Simulation summary

Formula; System; Method; Remark; Result
pristine α-Al2O3(0001); "surface O atom (bonded to 4 Al; level with the adsorbate-free surface's top heavy atom) beside reacted SiI4 (split into I3Si (on Al and O) and I (on Al)), adsorption density 0.73 nm⁻²"; PBEsol ΔSCF on r2SCAN+rVV10 geometries; "its lab check passed, but had no case like this; other products may be lower"; "BE(O 1s) relative to E_vac of the surface prior to adsorption (single-line experimental calibration) 536.42 eV; ΔEB(O 1s) relative to the substrate line 0.96 eV"
hydroxyl-covered monoclinic ZrO2(-111) with a bridging OH density of 4.5 × 10¹⁴ cm⁻²; "surface O atom (bonded to Zr, and to Hf of the adsorbate; accepting an H bond from O; 0.3 Å above the adsorbate-free surface's top heavy atom) beside the adsorbed product of the step O-Hf(C5H5)(NMe2)2* + H2O → O-Hf(C5H5)(NMe2)(OH)* + HNMe2 (earlier: HfCp(NMe2)3 binds at O-H and loses NMe2 as HNMe2), adsorption density 0.75 nm⁻²"; PBEsol ΔSCF on r2SCAN+rVV10 geometries; "its lab check passed, but had no case like this; the product may have lower forms"; "BE(O 1s) relative to E_vac of the surface prior to adsorption (single-line experimental calibration) 534.40 eV; ΔEB(O 1s) relative to the substrate line -0.43 eV"
hydroxylated monoclinic HfO2(-111) surface (2.3 terminal OH/nm², 2.3 bridging OH/nm²); "O atom (in C6H17HfN2O; bonded to H and Hf, and to Hf of the surface) of the adsorbed product of the step O-Hf(NEtMe)3* + H2O → O-Hf(NEtMe)2(OH)* + HNEtMe (earlier: Hf(NEtMe)4 binds at O-H and loses NEtMe as HNEtMe), adsorption density 0.76 nm⁻²"; PBEsol ΔSCF on r2SCAN+rVV10 geometries; "its lab check passed, but had no case like this; the product may have lower forms"; "BE(O 1s) relative to E_vac of the surface prior to adsorption (single-line experimental calibration) 537.29 eV; ΔEB(O 1s) relative to the substrate line 1.95 eV"
hydroxylated wz-ZnO(0001) (5.6 μ-OH nm⁻²); "surface O atom (bonded to H and Zn, and to C of the adsorbate; donating an H bond to O; 0.6 Å above the adsorbate-free surface's top heavy atom) beside intact adsorbed acetic acid, adsorption density 0.92 nm⁻²"; PBEsol ΔSCF on r2SCAN+rVV10 geometries; "the slab has an unscreened polarization field; the slab's own field lowers the top's lines by roughly 0.2 eV against the substrate's; at best metastable, as a reacted form is lower; a bond of the surface opens"; "BE(O 1s) relative to E_vac of the surface prior to adsorption (single-line experimental calibration) 535.15 eV; ΔEB(O 1s) relative to the substrate line 1.63 eV"
adsorbate-free Mo(110); O atom (bonded to C, and to Mo of the surface) of intact adsorbed RuCpEt(CO)2, adsorption density 0.89 nm⁻²; r2SCAN ΔSCF on r2SCAN+rVV10 geometries; its lab check passed, but had no case like this; O 1s core-level binding energy relative to EF (calibrated against one experimental peak) 530.89 eV
amorphous InGaZnO4 with a surface OH density of 6.9 nm⁻²; "surface O atom (bonded to H and In, and to Al of the adsorbate; 0.2 Å above the adsorbate-free surface's top heavy atom) beside intact adsorbed AlMe2Cl, adsorption density 0.86 nm⁻²"; r2SCAN ΔSCF on r2SCAN+rVV10 geometries; "its lab check passed, but had no case like this; one small patch, and a learned potential made the glass; the surface is metastable, as it has a lower form; a bond of the surface opens"; "BE(O 1s) relative to E_vac of the surface prior to adsorption (single-line experimental calibration) 537.36 eV; ΔEB(O 1s) relative to the substrate line 2.81 eV; O 1s CLS in the initial-state approximation, relative to the substrate peak 1.31 eV; final-state contribution to the O 1s core-level shift relative to the substrate peak 1.50 eV"
Ru(0001) with one hcp-bound O atom per four top-layer Ru atoms (2×2 periodicity); O atom (bonded to Ru) of intact adsorbed RuO4, adsorption density 0.99 nm⁻²; r2SCAN ΔSCF on r2SCAN+rVV10 geometries; "its lab check passed, but had no case like this; partly dissociated, with a bond stretched by over 18%; at best metastable, as a reacted form is lower"; O 1s core-level binding energy relative to EF (calibrated against one experimental peak) 529.64 eV
unpassivated silicon (100) in the p(2×2) tilted-dimer structure; "O atom (in C5MoO5; bonded to C; O-C 1.15 Å; one of 3 alike) of reacted Mo(CO)6 (split into C5MoO5 (on Si) and CO (on Si)), adsorption density 0.85 nm⁻²"; PBEsol ΔSCF on r2SCAN+rVV10 geometries; "its lab check passed, but had no case like this; other products may be lower"; BE(O 1s) relative to E_vac of the surface prior to adsorption (single-line experimental calibration) 538.24 eV